Relaxed structures from a DFT study of an adlayer of CHC on Al/Cu-terminated θ-CuAl2(101)

They can include metastable forms and reference structures, such as a clean host or a free molecule. Learned potentials proposed many of the starting structures, and made any amorphous part.

A slab (Al48C16Cu24H8), relaxed in rev-vdW-DF2 with the first 30 atoms held:
96
Lattice="12.0884 0 0 -3.0221 11.6434 0 0 0 25" pbc="T T F"
Al 3.979 2.763 6
Al 10.023 2.763 6
Al 0.957 6.644 6
Al 7.001 6.644 6
Al -2.065 10.525 6
Al 3.979 10.525 6
Cu 0 1.254 6.348
Cu 6.044 1.254 6.348
Cu 3.022 5.135 6.348
Cu 9.066 5.135 6.348
Cu 0 9.016 6.348
Cu 6.044 9.016 6.348
Al 0.957 3.626 6.696
Al 7.001 3.626 6.696
Al 3.979 7.507 6.696
Al 10.023 7.507 6.696
Al 0.957 11.388 6.696
Al 7.001 11.388 6.696
Al 2.065 1.235 7.896
Al 8.11 1.235 7.896
Al -0.957 5.116 7.896
Al 5.088 5.116 7.896
Al 2.065 8.997 7.896
Al 8.11 8.997 7.896
Cu 3.022 3.607 8.244
Cu 9.066 3.607 8.244
Cu 0 7.488 8.244
Cu 6.044 7.488 8.244
Cu 3.022 11.369 8.244
Cu 9.066 11.369 8.244
Al 5.07 2.076 8.582
Al 11.114 2.088 8.565
Al 8.054 5.95 8.56
Al 2.065 6.012 8.601
Al -0.947 9.818 8.598
Al 5.086 9.881 8.607
Al 6.969 3.593 9.738
Al 10.015 7.452 9.716
Al 0.944 3.564 9.813
Al 3.936 7.514 9.893
Al 0.932 11.313 9.889
Al 7.014 11.337 9.868
Cu 2.964 2.021 10.059
Cu 5.918 5.928 10.148
Cu -0.017 5.963 10.134
Cu 9.062 9.768 10.129
Cu 9.044 2.105 10.19
Cu 3.013 9.933 10.222
Al 1.068 0.426 10.374
Al 3.877 4.471 10.42
Al 9.988 4.493 10.431
Al 1.07 8.257 10.431
Al 7.028 8.319 10.402
Al 6.986 0.701 10.54
Al 11.259 2.039 11.489
Al 7.911 5.969 11.47
Al -0.921 9.691 11.63
Al 5.143 9.924 11.631
Al 4.66 2.199 11.706
Cu -0.152 4.309 11.925
Al 2.079 6.109 11.936
Cu 2.874 0.443 12.089
Cu 9.192 0.518 12.082
Cu 5.983 4.321 12.06
Cu 9.104 8.13 12.062
Cu 3.056 8.392 12.121
C 9.373 4.868 12.322
C 0.514 0.632 12.431
C 6.267 1.154 12.367
Al 5.148 6.907 12.391
C 6.418 8.46 12.439
Al 8.303 10.699 12.382
C 3.4 4.507 12.471
Al -0.822 6.892 12.455
Al 2.15 11.147 12.535
Al 8.351 3.142 12.577
C 6.331 2.485 12.982
C 9.361 6.198 12.975
Al 1.857 3.265 13.088
C 7.458 9.066 13.206
C 1.395 1.319 13.322
C 4.314 5.276 13.252
C 0.628 5.771 13.272
C 2.364 9.636 13.745
C 9.084 1.795 13.804
C 0.545 4.538 13.922
H 9.081 6.251 14.038
H 6.108 2.533 14.063
C 9.337 0.63 14.197
C 2.52 8.467 14.168
H 1.467 0.913 14.345
H 4.369 5.071 14.334
H 7.576 8.752 14.256
H -0.285 4.308 14.611
H 2.49 7.639 14.858
H 6.458 11.464 14.894

A slab (Al48C20Cu24H10), relaxed in rev-vdW-DF2 with the first 30 atoms held:
102
Lattice="12.0884 0 0 -3.0221 11.6434 0 0 0 25" pbc="T T F"
Al 3.979 2.763 6
Al 10.023 2.763 6
Al 0.957 6.644 6
Al 7.001 6.644 6
Al -2.065 10.525 6
Al 3.979 10.525 6
Cu 0 1.254 6.348
Cu 6.044 1.254 6.348
Cu 3.022 5.135 6.348
Cu 9.066 5.135 6.348
Cu 0 9.016 6.348
Cu 6.044 9.016 6.348
Al 0.957 3.626 6.696
Al 7.001 3.626 6.696
Al 3.979 7.507 6.696
Al 10.023 7.507 6.696
Al 0.957 11.388 6.696
Al 7.001 11.388 6.696
Al 2.065 1.235 7.896
Al 8.11 1.235 7.896
Al -0.957 5.116 7.896
Al 5.088 5.116 7.896
Al 2.065 8.997 7.896
Al 8.11 8.997 7.896
Cu 3.022 3.607 8.244
Cu 9.066 3.607 8.244
Cu 0 7.488 8.244
Cu 6.044 7.488 8.244
Cu 3.022 11.369 8.244
Cu 9.066 11.369 8.244
Al 11.081 2.077 8.539
Al 8.06 5.976 8.523
Al 5.045 2.088 8.584
Al 2.005 5.96 8.55
Al -0.959 9.873 8.584
Al 5.07 9.876 8.607
Al 6.965 3.596 9.687
Al 3.936 7.455 9.701
Al 10.019 7.507 9.721
Al 0.9 3.638 9.808
Al 0.961 11.326 9.845
Al 6.983 11.358 9.903
Cu 3.04 2.096 10.141
Cu -0.052 5.972 10.143
Cu 8.958 2.084 10.175
Cu 5.908 5.897 10.192
Cu 2.986 9.76 10.191
Cu 9.026 9.838 10.211
Al 9.941 4.575 10.316
Al 3.781 4.614 10.387
Al 6.891 8.359 10.436
Al 1.056 0.596 10.464
Al 6.844 0.728 10.462
Al 0.917 8.278 10.489
Al 11.091 2.124 11.327
Al 7.994 6.014 11.332
Al -1.036 9.919 11.688
Al 4.963 9.924 11.68
Cu 3.055 0.519 12.016
Al 1.556 5.891 11.974
Cu 9.011 8.155 12.026
Cu 9.036 0.512 12.081
Cu 6.278 4.205 12.054
Cu -0.579 4.379 12.074
Cu 2.934 8.01 12.052
C 6.032 1.054 12.26
C 3.117 4.639 12.3
C 9.421 4.959 12.283
C 0.505 1.383 12.437
Al 4.161 2.86 12.362
C 6.121 8.434 12.43
Al 2.209 10.844 12.409
Al 8.465 3.201 12.505
C 0.287 8.624 12.517
Al 8.023 10.587 12.493
Al 5.225 6.645 12.551
C 6.102 2.312 12.881
C 9.325 6.309 12.95
Al 1.57 3.076 13.048
C 3.339 6.04 12.956
Al -0.844 7.049 13.004
C 0.215 0.286 13.225
C 7.216 8.914 13.206
C 1.41 9.167 13.222
C 0.295 5.588 13.564
C 3.1 1.812 13.758
C 8.934 1.832 13.81
C 6.151 5.459 13.872
H 8.846 6.299 13.941
H 6.045 2.366 13.986
H 3.152 6.066 14.045
C 3.164 0.561 14.05
C 0.345 4.306 14.052
H 0.706 0.201 14.216
C 9.125 0.646 14.177
H 7.378 8.46 14.199
H 1.57 8.832 14.261
H 0.114 11.43 14.807
H -0.291 3.99 14.899
C 6.611 5.04 14.934
H 6.208 11.482 14.885
H 7.018 4.651 15.848

A slab (Al48C20Cu24H10), relaxed in rev-vdW-DF2 with the first 30 atoms held:
102
Lattice="12.0884 0 0 -3.0221 11.6434 0 0 0 25" pbc="T T F"
Al 3.979 2.763 6
Al 10.023 2.763 6
Al 0.957 6.644 6
Al 7.001 6.644 6
Al -2.065 10.525 6
Al 3.979 10.525 6
Cu 0 1.254 6.348
Cu 6.044 1.254 6.348
Cu 3.022 5.135 6.348
Cu 9.066 5.135 6.348
Cu 0 9.016 6.348
Cu 6.044 9.016 6.348
Al 0.957 3.626 6.696
Al 7.001 3.626 6.696
Al 3.979 7.507 6.696
Al 10.023 7.507 6.696
Al 0.957 11.388 6.696
Al 7.001 11.388 6.696
Al 2.065 1.235 7.896
Al 8.11 1.235 7.896
Al -0.957 5.116 7.896
Al 5.088 5.116 7.896
Al 2.065 8.997 7.896
Al 8.11 8.997 7.896
Cu 3.022 3.607 8.244
Cu 9.066 3.607 8.244
Cu 0 7.488 8.244
Cu 6.044 7.488 8.244
Cu 3.022 11.369 8.244
Cu 9.066 11.369 8.244
Al 2.021 5.989 8.537
Al 8.031 5.957 8.55
Al -0.978 9.851 8.545
Al 5.079 2.079 8.557
Al 11.09 2.064 8.556
Al 5.063 9.846 8.601
Al 7.008 3.577 9.741
Al 0.87 3.689 9.722
Al 3.956 7.456 9.748
Al 9.941 7.476 9.744
Al 0.913 11.327 9.821
Al 7.032 11.311 9.835
Cu 2.968 2.083 10.094
Cu 9.078 9.841 10.131
Cu 9.067 2.06 10.184
Cu -0.189 5.981 10.153
Cu 2.965 9.818 10.187
Al 1.064 0.497 10.268
Cu 6.027 5.891 10.267
Al 9.868 4.526 10.399
Al 0.797 8.47 10.438
Al 7.117 0.529 10.505
Al 3.969 4.452 10.518
Al 6.964 8.244 10.49
Al 11.309 2.151 11.433
Al 1.819 6.022 11.363
Al 4.922 2.067 11.45
Al 4.949 9.889 11.723
Cu 9.006 8.258 11.945
Cu 9.358 0.452 12.04
Al -1.189 9.957 12.046
Cu 2.891 0.593 12.073
Cu 6.117 4.084 12.079
Al 8.007 6.079 12.066
Cu 2.819 8.182 12.055
C 0.862 1.252 12.199
Cu -0.348 4.537 12.175
C 6.273 0.877 12.335
C 3.056 4.746 12.284
C 9.403 4.607 12.4
Al 5.041 6.867 12.425
Al -0.986 7.068 12.399
Al 2.082 10.891 12.395
C 6.164 8.529 12.463
C 0.309 8.568 12.508
Al 8.248 10.601 12.489
Al 8.416 2.874 12.594
Al 2 3.039 12.833
C 0.925 0 13.03
C 6.465 2.172 12.969
C 3.215 6.042 12.978
C 7.405 8.857 13.148
C 10.091 5.526 13.246
C 1.325 9.239 13.265
C 6.691 5.659 13.539
C 9.204 1.587 13.847
C 0.373 3.98 13.856
H 6.156 2.259 14.023
H 2.841 6.125 14.013
H 1.115 0.162 14.106
C 9.55 0.408 14.14
C 3.194 2.026 14.062
C 5.752 5.079 14.129
H 7.521 8.482 14.179
H 10.069 5.356 14.335
H 1.442 8.976 14.329
H 5.001 4.633 14.76
H 6.679 11.243 14.841
C 3.801 1.38 14.915
C 0.782 3.628 14.964
H 4.348 0.81 15.642
H 1.122 3.3 15.927

A slab (Al48C20Cu24H10), relaxed in rev-vdW-DF2 with the first 30 atoms held:
102
Lattice="12.0884 0 0 -3.0221 11.6434 0 0 0 25" pbc="T T F"
Al 3.979 2.763 6
Al 10.023 2.763 6
Al 0.957 6.644 6
Al 7.001 6.644 6
Al -2.065 10.525 6
Al 3.979 10.525 6
Cu 0 1.254 6.348
Cu 6.044 1.254 6.348
Cu 3.022 5.135 6.348
Cu 9.066 5.135 6.348
Cu 0 9.016 6.348
Cu 6.044 9.016 6.348
Al 0.957 3.626 6.696
Al 7.001 3.626 6.696
Al 3.979 7.507 6.696
Al 10.023 7.507 6.696
Al 0.957 11.388 6.696
Al 7.001 11.388 6.696
Al 2.065 1.235 7.896
Al 8.11 1.235 7.896
Al -0.957 5.116 7.896
Al 5.088 5.116 7.896
Al 2.065 8.997 7.896
Al 8.11 8.997 7.896
Cu 3.022 3.607 8.244
Cu 9.066 3.607 8.244
Cu 0 7.488 8.244
Cu 6.044 7.488 8.244
Cu 3.022 11.369 8.244
Cu 9.066 11.369 8.244
Al 11.073 2.072 8.527
Al 5.062 2.08 8.581
Al 2.023 5.982 8.557
Al 8.079 5.97 8.571
Al -0.999 9.847 8.558
Al 5.113 9.894 8.608
Al 0.93 3.601 9.706
Al 6.963 3.619 9.737
Al 3.878 7.454 9.785
Al 10.03 7.483 9.761
Al 0.956 11.312 9.806
Al 7.023 11.347 9.921
Cu 3.001 1.98 10.088
Cu -0.029 5.99 10.127
Cu 3.022 9.858 10.115
Cu 8.993 2.11 10.196
Cu 5.887 5.938 10.191
Al 0.892 8.396 10.319
Cu 9.063 9.788 10.291
Al 3.82 4.484 10.382
Al 1.048 0.425 10.51
Al 6.88 0.78 10.459
Al 9.985 4.54 10.455
Al 6.945 8.319 10.512
Al 11.173 2.149 11.34
Al 7.89 5.969 11.496
Al 4.973 9.977 11.627
Cu -0.072 4.372 11.868
Cu 3.001 0.361 12.021
Cu 2.827 8.256 11.966
Al -1.035 9.787 12.02
Cu 9.088 0.534 12.081
Cu 6.017 4.32 12.106
Cu 9.084 8.029 12.1
Al 4.321 2.406 12.188
C 6.102 1.081 12.284
C 9.315 4.863 12.348
C 0.56 8.456 12.305
C 0.583 1.321 12.424
C 3.391 4.246 12.363
Al 2.28 5.953 12.441
Al 4.906 6.823 12.421
Al 2.284 10.88 12.378
C 6.006 8.465 12.498
Al 8.001 10.559 12.529
Al 8.283 3.152 12.56
Al -0.632 6.848 12.717
C 6.224 2.365 12.948
C 9.453 6.169 13.007
Al 1.791 2.912 13.079
C 7.12 8.908 13.229
C 1.415 9.217 13.181
C 0.098 0.349 13.273
C 4.209 5.127 13.256
C 0.62 5.513 13.47
C 3.225 1.568 13.799
C 8.933 1.803 13.818
C -1.751 9.313 13.828
C 0.526 4.194 13.915
H 6.082 2.373 14.046
C 3.119 0.346 14.134
H 9.156 6.23 14.069
C 9.157 0.623 14.187
H 7.367 8.414 14.185
H 0.431 0.333 14.329
H 4.258 4.868 14.326
H 1.369 8.999 14.26
H -0.349 3.879 14.512
H -0.054 11.166 14.821
H 6.259 11.456 14.887
C -1.962 9.001 15.001
H -2.178 8.713 16.013

A slab (Al48C20Cu24H10), relaxed in rev-vdW-DF2 with the first 30 atoms held:
102
Lattice="12.0884 0 0 -3.0221 11.6434 0 0 0 25" pbc="T T F"
Al 3.979 2.763 6
Al 10.023 2.763 6
Al 0.957 6.644 6
Al 7.001 6.644 6
Al -2.065 10.525 6
Al 3.979 10.525 6
Cu 0 1.254 6.348
Cu 6.044 1.254 6.348
Cu 3.022 5.135 6.348
Cu 9.066 5.135 6.348
Cu 0 9.016 6.348
Cu 6.044 9.016 6.348
Al 0.957 3.626 6.696
Al 7.001 3.626 6.696
Al 3.979 7.507 6.696
Al 10.023 7.507 6.696
Al 0.957 11.388 6.696
Al 7.001 11.388 6.696
Al 2.065 1.235 7.896
Al 8.11 1.235 7.896
Al -0.957 5.116 7.896
Al 5.088 5.116 7.896
Al 2.065 8.997 7.896
Al 8.11 8.997 7.896
Cu 3.022 3.607 8.244
Cu 9.066 3.607 8.244
Cu 0 7.488 8.244
Cu 6.044 7.488 8.244
Cu 3.022 11.369 8.244
Cu 9.066 11.369 8.244
Al 2.019 5.98 8.527
Al 8.026 5.967 8.546
Al -1.005 9.842 8.544
Al 5.069 2.079 8.558
Al 11.077 2.068 8.559
Al 5.077 9.873 8.603
Al 7.003 3.584 9.665
Al 9.968 7.481 9.684
Al 0.888 3.661 9.755
Al 3.935 7.497 9.756
Al 0.911 11.349 9.788
Al 7.024 11.315 9.866
Cu 3.051 2.045 10.127
Cu -0.131 5.984 10.148
Cu 9.04 2.082 10.195
Cu 9.043 9.77 10.197
Cu 2.977 9.896 10.175
Al 1.032 0.476 10.269
Al 9.815 4.621 10.348
Cu 5.964 5.902 10.256
Al 0.799 8.552 10.388
Al 6.952 0.709 10.537
Al 4.033 4.332 10.505
Al 6.977 8.223 10.525
Al 1.933 6.058 11.3
Al 11.264 2.104 11.404
Al 4.968 9.957 11.662
Cu 2.78 0.48 11.979
Cu 6.169 4.051 11.992
Al 7.786 5.985 11.974
Cu 2.767 8.308 12.028
Cu 9.303 0.493 12.062
Cu -0.491 4.458 12.091
Cu 9.037 8.073 12.05
Al -1.243 9.899 12.067
C 0.821 1.216 12.238
C 3.001 4.625 12.235
Al 4.477 2.269 12.253
C 9.438 4.836 12.323
Al -0.773 7.055 12.315
C 6.176 1.025 12.381
Al 2.07 11.006 12.406
Al 4.952 6.847 12.45
C 6.08 8.524 12.488
C 0.411 8.611 12.482
Al 8.194 10.551 12.495
Al 8.487 3.074 12.569
Al 1.687 3.071 12.748
C 6.463 2.288 13.012
C 3.244 5.83 13.001
C 9.652 6.148 13.027
C -2.15 11.605 13.061
C 7.271 8.887 13.198
C 1.367 9.336 13.268
C 6.603 5.65 13.586
C 9.197 1.743 13.818
C 3.462 2.249 13.974
C 0.449 4.04 13.963
H 2.823 5.921 14.018
H 1.06 0.116 14.139
H 6.334 2.369 14.108
H 9.446 6.166 14.111
C 9.486 0.561 14.153
H 7.427 8.431 14.191
H 1.436 9.11 14.342
C 5.809 5.33 14.482
C -0.141 4.67 14.843
H 6.593 11.412 14.875
C 2.785 2.241 15.005
H 5.117 5.009 15.24
H -0.681 5.191 15.61
H 2.186 2.233 15.896

A slab (Al48C24Cu24H12), relaxed in rev-vdW-DF2 with the first 30 atoms held:
108
Lattice="12.0884 0 0 -3.0221 11.6434 0 0 0 25" pbc="T T F"
Al 3.979 2.763 6
Al 10.023 2.763 6
Al 0.957 6.644 6
Al 7.001 6.644 6
Al -2.065 10.525 6
Al 3.979 10.525 6
Cu 0 1.254 6.348
Cu 6.044 1.254 6.348
Cu 3.022 5.135 6.348
Cu 9.066 5.135 6.348
Cu 0 9.016 6.348
Cu 6.044 9.016 6.348
Al 0.957 3.626 6.696
Al 7.001 3.626 6.696
Al 3.979 7.507 6.696
Al 10.023 7.507 6.696
Al 0.957 11.388 6.696
Al 7.001 11.388 6.696
Al 2.065 1.235 7.896
Al 8.11 1.235 7.896
Al -0.957 5.116 7.896
Al 5.088 5.116 7.896
Al 2.065 8.997 7.896
Al 8.11 8.997 7.896
Cu 3.022 3.607 8.244
Cu 9.066 3.607 8.244
Cu 0 7.488 8.244
Cu 6.044 7.488 8.244
Cu 3.022 11.369 8.244
Cu 9.066 11.369 8.244
Al 5.02 2.067 8.515
Al 11.066 2.078 8.512
Al 1.999 5.949 8.509
Al -1.043 9.809 8.52
Al 5.034 9.838 8.498
Al 8.044 5.96 8.563
Al 0.909 3.595 9.72
Al 6.964 3.586 9.713
Al 3.955 7.458 9.714
Al 9.985 7.456 9.749
Al 0.912 11.331 9.671
Al 6.968 11.356 9.721
Cu 2.87 2.036 10.175
Cu 8.941 2.066 10.174
Cu -0.125 5.913 10.175
Cu 5.985 5.909 10.216
Cu 2.908 9.811 10.163
Cu 8.939 9.795 10.177
Al 0.925 0.563 10.448
Al 7.005 0.575 10.44
Al 3.999 4.427 10.443
Al 9.882 4.588 10.436
Al 0.933 8.344 10.424
Al 7.096 8.204 10.493
Al 5.02 9.897 11.231
Al 4.916 2.039 11.317
Al 11.016 2.225 11.271
Al 1.96 6.011 11.284
Al -1.104 9.882 11.339
Cu 3.064 0.308 12.044
Al 7.681 6.048 11.982
Cu 9.088 0.348 12.127
Cu 5.986 4.071 12.082
Cu 2.906 8.143 12.134
Cu 0.081 4.228 12.157
Cu 9.155 8.097 12.195
C 0.097 0.945 12.276
C 6.207 0.901 12.295
C 3.167 4.786 12.285
C 9.225 4.812 12.313
C 0.178 8.705 12.297
C 6.17 8.689 12.286
Al 5.118 6.987 12.379
Al 2.27 2.978 12.502
Al 8.322 3.011 12.476
Al -0.696 6.89 12.484
Al 2.281 10.758 12.47
Al 8.299 10.768 12.472
C 0.311 2.209 12.929
C 6.392 2.186 12.936
C 3.381 6.05 12.948
C 6.418 9.948 12.93
C 0.351 10.007 12.925
C 9.537 6.064 12.994
C 6.486 5.673 13.585
C 9.182 1.448 13.734
C 0.199 5.367 13.739
C 3.137 9.228 13.738
C 9.237 9.277 13.745
C 3.06 1.802 13.888
H 6.095 2.25 13.997
H -0.006 2.308 13.979
H 3.029 6.163 13.986
H 0.016 10.101 13.97
H 6.073 10.063 13.97
H 9.334 6.122 14.079
C 5.771 5.021 14.365
C 9.368 10.213 14.549
C 9.333 2.337 14.584
C 0.389 6.261 14.575
C 3.38 10.121 14.562
C 3.465 1.15 14.85
H 5.127 4.521 15.068
H 0.583 7.003 15.33
H 3.655 10.861 15.293
H -2.569 10.985 15.283
H 9.505 3.073 15.35
H 3.827 0.558 15.668

A slab (Al48C24Cu24H12), relaxed in rev-vdW-DF2 with the first 30 atoms held:
108
Lattice="12.0884 0 0 -3.0221 11.6434 0 0 0 25" pbc="T T F"
Al 3.979 2.763 6
Al 10.023 2.763 6
Al 0.957 6.644 6
Al 7.001 6.644 6
Al -2.065 10.525 6
Al 3.979 10.525 6
Cu 0 1.254 6.348
Cu 6.044 1.254 6.348
Cu 3.022 5.135 6.348
Cu 9.066 5.135 6.348
Cu 0 9.016 6.348
Cu 6.044 9.016 6.348
Al 0.957 3.626 6.696
Al 7.001 3.626 6.696
Al 3.979 7.507 6.696
Al 10.023 7.507 6.696
Al 0.957 11.388 6.696
Al 7.001 11.388 6.696
Al 2.065 1.235 7.896
Al 8.11 1.235 7.896
Al -0.957 5.116 7.896
Al 5.088 5.116 7.896
Al 2.065 8.997 7.896
Al 8.11 8.997 7.896
Cu 3.022 3.607 8.244
Cu 9.066 3.607 8.244
Cu 0 7.488 8.244
Cu 6.044 7.488 8.244
Cu 3.022 11.369 8.244
Cu 9.066 11.369 8.244
Al 5.01 2.064 8.514
Al 11.054 2.064 8.515
Al 1.987 5.946 8.515
Al 8.032 5.946 8.514
Al -1.035 9.827 8.514
Al 5.009 9.827 8.515
Al 0.923 3.581 9.701
Al 6.968 3.579 9.697
Al 3.945 7.462 9.701
Al 9.991 7.46 9.698
Al 0.924 11.342 9.697
Al 6.968 11.343 9.7
Cu 2.89 2.042 10.191
Cu 8.934 2.043 10.193
Cu -0.132 5.924 10.193
Cu 5.912 5.923 10.191
Cu 2.89 9.805 10.193
Cu 8.934 9.804 10.191
Al 0.951 0.571 10.449
Al 3.973 4.452 10.448
Al 6.995 8.334 10.449
Al 6.997 0.571 10.451
Al 10.019 4.452 10.452
Al 0.953 8.333 10.452
Al 4.943 2.119 11.309
Al 10.987 2.118 11.312
Al 1.92 5.999 11.312
Al 7.965 6 11.309
Al -1.101 9.881 11.309
Al 4.942 9.88 11.313
Cu 3.071 0.302 12.085
Cu 9.115 0.299 12.093
Cu 0.049 4.179 12.094
Cu 6.093 4.183 12.085
Cu 3.071 8.061 12.094
Cu 9.115 8.064 12.085
C 0.162 0.938 12.297
C 6.208 0.946 12.299
C 3.184 4.819 12.297
C 9.23 4.826 12.299
C 0.164 8.708 12.299
C 6.206 8.701 12.297
Al 2.279 3.009 12.508
Al 8.323 3.018 12.509
Al -0.743 6.9 12.509
Al 5.301 6.89 12.508
Al 2.279 10.781 12.509
Al 8.323 10.771 12.508
C 0.301 2.222 12.936
C 6.344 2.232 12.934
C 3.323 6.103 12.936
C 9.367 6.113 12.934
C 0.3 9.994 12.934
C 6.345 9.985 12.936
C 3.052 1.804 13.865
C 9.096 1.808 13.861
C 0.03 5.69 13.859
C 6.075 5.686 13.865
C 3.051 9.571 13.86
C 9.096 9.566 13.865
H -0.039 2.302 13.98
H 6.003 2.316 13.977
H 2.984 6.184 13.98
H 9.026 6.197 13.977
H -0.041 10.079 13.977
H 6.005 10.066 13.98
C 9.526 1.075 14.749
C 0.461 4.952 14.745
C 3.482 8.834 14.746
C 3.482 1.094 14.773
C 6.505 4.974 14.771
C 9.527 8.855 14.771
H 9.912 0.428 15.515
H 0.848 4.302 15.508
H 6.892 4.342 15.548
H 3.868 8.185 15.51
H 9.915 8.224 15.549
H 3.869 0.463 15.551

A slab (Al48C24Cu24H12), relaxed in rev-vdW-DF2 with the first 30 atoms held:
108
Lattice="12.0884 0 0 -3.0221 11.6434 0 0 0 25" pbc="T T F"
Al 3.979 2.763 6
Al 10.023 2.763 6
Al 0.957 6.644 6
Al 7.001 6.644 6
Al -2.065 10.525 6
Al 3.979 10.525 6
Cu 0 1.254 6.348
Cu 6.044 1.254 6.348
Cu 3.022 5.135 6.348
Cu 9.066 5.135 6.348
Cu 0 9.016 6.348
Cu 6.044 9.016 6.348
Al 0.957 3.626 6.696
Al 7.001 3.626 6.696
Al 3.979 7.507 6.696
Al 10.023 7.507 6.696
Al 0.957 11.388 6.696
Al 7.001 11.388 6.696
Al 2.065 1.235 7.896
Al 8.11 1.235 7.896
Al -0.957 5.116 7.896
Al 5.088 5.116 7.896
Al 2.065 8.997 7.896
Al 8.11 8.997 7.896
Cu 3.022 3.607 8.244
Cu 9.066 3.607 8.244
Cu 0 7.488 8.244
Cu 6.044 7.488 8.244
Cu 3.022 11.369 8.244
Cu 9.066 11.369 8.244
Al 11.099 2.082 8.538
Al 8.044 5.953 8.515
Al 5.072 2.098 8.576
Al 2.056 5.983 8.56
Al -1 9.848 8.586
Al 5.041 9.867 8.606
Al 6.991 3.583 9.685
Al 10.006 7.478 9.671
Al 0.964 11.325 9.728
Al 0.944 3.604 9.796
Al 3.942 7.467 9.753
Al 6.999 11.34 9.842
Cu -0.01 5.943 10.072
Cu 3.079 2.033 10.166
Cu 9.028 2.075 10.174
Cu 5.962 5.889 10.184
Cu 9.021 9.792 10.198
Al 9.988 4.513 10.289
Cu 2.928 9.785 10.253
Al 1.135 0.369 10.382
Al 3.876 4.532 10.382
Al 6.933 8.331 10.43
Al 6.881 0.701 10.5
Al 0.765 8.386 10.638
Al 8.082 6.013 11.326
Al 11.259 2.015 11.363
Al 4.966 9.919 11.669
Al 1.571 5.952 11.911
Cu 9.1 0.514 12.046
Cu -0.521 4.34 12.026
Cu 9.128 8.146 11.992
Cu 2.906 0.447 12.085
Cu 6.294 4.239 12.056
C 5.987 1.163 12.235
C 3.115 4.573 12.235
C 9.51 4.924 12.247
Cu 2.988 7.953 12.182
C 0.783 1.066 12.31
Al 4.23 2.701 12.354
C 6.124 8.394 12.389
C 0.051 8.872 12.438
Al 7.959 10.566 12.445
Al 2.204 10.957 12.422
Al 8.487 3.19 12.484
Al 5.223 6.602 12.509
Al 1.532 3.009 12.822
C 6.236 2.385 12.894
C 9.487 6.271 12.924
C 3.352 5.876 12.951
C 0.388 10.197 13
C 7.136 8.922 13.209
C 0.33 0.051 13.314
Al -1.628 9.995 13.257
Al -0.81 7.245 13.365
C 0.332 5.614 13.515
C 3.291 9.268 13.572
C 8.995 1.822 13.787
C 0.393 4.318 13.948
C 6.185 5.48 13.86
H 8.953 6.258 13.893
C 3.305 2.04 14.001
H 6.156 2.436 13.998
H 3.171 5.897 14.041
H 0.443 10.254 14.114
C 9.21 0.64 14.157
H 7.322 8.453 14.192
H 0.143 0.436 14.333
C 3.392 10.289 14.282
H -0.13 3.977 14.861
C 6.679 5.162 14.942
C -1.607 8.81 14.873
H 6.331 11.473 14.854
H 3.58 11.07 15.001
C 2.778 1.704 15.065
C -1.415 7.827 15.598
H 7.112 4.856 15.875
H 2.302 1.395 15.977
H -1.268 7.059 16.336

A slab (Al48C24Cu24H12), relaxed in rev-vdW-DF2 with the first 30 atoms held:
108
Lattice="12.0884 0 0 -3.0221 11.6434 0 0 0 25" pbc="T T F"
Al 3.979 2.763 6
Al 10.023 2.763 6
Al 0.957 6.644 6
Al 7.001 6.644 6
Al -2.065 10.525 6
Al 3.979 10.525 6
Cu 0 1.254 6.348
Cu 6.044 1.254 6.348
Cu 3.022 5.135 6.348
Cu 9.066 5.135 6.348
Cu 0 9.016 6.348
Cu 6.044 9.016 6.348
Al 0.957 3.626 6.696
Al 7.001 3.626 6.696
Al 3.979 7.507 6.696
Al 10.023 7.507 6.696
Al 0.957 11.388 6.696
Al 7.001 11.388 6.696
Al 2.065 1.235 7.896
Al 8.11 1.235 7.896
Al -0.957 5.116 7.896
Al 5.088 5.116 7.896
Al 2.065 8.997 7.896
Al 8.11 8.997 7.896
Cu 3.022 3.607 8.244
Cu 9.066 3.607 8.244
Cu 0 7.488 8.244
Cu 6.044 7.488 8.244
Cu 3.022 11.369 8.244
Cu 9.066 11.369 8.244
Al 5.009 2.058 8.507
Al 11.049 2.059 8.517
Al 8.034 5.946 8.509
Al 1.996 5.954 8.518
Al -1.02 9.836 8.514
Al 5.01 9.824 8.522
Al 0.919 3.581 9.7
Al 6.972 3.569 9.679
Al 3.942 7.471 9.736
Al 9.992 7.464 9.684
Al 0.927 11.343 9.739
Al 6.964 11.34 9.724
Cu 2.889 2.032 10.169
Cu 8.941 2.037 10.199
Cu -0.129 5.931 10.188
Cu 5.908 5.918 10.181
Cu 2.899 9.803 10.204
Cu 8.944 9.803 10.184
Al 0.946 0.567 10.447
Al 3.963 4.45 10.436
Al 10.019 4.456 10.445
Al 6.992 8.343 10.431
Al 7.011 0.564 10.462
Al 0.969 8.33 10.457
Al 4.951 2.132 11.286
Al 10.986 2.12 11.324
Al 1.921 6.002 11.317
Al 7.974 6.015 11.291
Al -1.076 9.895 11.3
Al 4.942 9.874 11.336
Cu 6.111 4.2 12.044
Cu 0.015 4.195 12.09
Cu 9.131 8.079 12.059
Cu 3.044 0.318 12.162
Cu 9.12 0.278 12.17
Cu 3.08 8.029 12.2
C 0.141 0.913 12.291
C 6.214 0.982 12.297
C 3.147 4.772 12.283
C 9.24 4.855 12.29
C 0.164 8.703 12.301
C 6.201 8.654 12.286
Al 2.241 2.97 12.457
Al 8.33 3.064 12.495
Al 5.305 6.833 12.499
Al -0.739 6.899 12.509
Al 8.327 10.738 12.5
Al 2.269 10.836 12.504
C 0.323 2.196 12.938
C 6.357 2.27 12.917
C 9.37 6.149 12.919
C 0.327 9.975 12.945
C 3.324 6.027 12.956
C 6.356 9.92 12.951
C 3.152 1.479 13.726
C 9.091 1.841 13.831
C 3.065 9.61 13.812
C 0.01 5.675 13.866
C 6.075 5.653 13.89
C 9.111 9.548 13.866
H -0.015 2.279 13.983
H 6.021 2.366 13.962
H 2.997 6.075 14.006
H 9.02 6.24 13.958
H 6.035 9.972 14.001
H 0.01 10.066 13.995
C 3.333 2.4 14.536
C 3.461 8.671 14.507
C 9.496 0.952 14.582
C 0.365 4.935 14.782
C 9.547 8.901 14.817
C 6.516 5.039 14.861
H 3.812 7.933 15.206
H 9.855 0.226 15.288
H 3.55 3.16 15.266
H 0.663 4.279 15.578
H -2.144 8.319 15.627
H 6.93 4.482 15.68
